Formula & Space group & System & Theory & Result \\
\hline
monoclinic NaSnO5As & C2/c & (110) surface plane & r2SCAN+rVV10 & surface energy 0.9 J/m² \\
orthorhombic ZnLaBaTe3 & Pnma & - & r2SCAN+rVV10 & net moment 0.0 μB per atom \\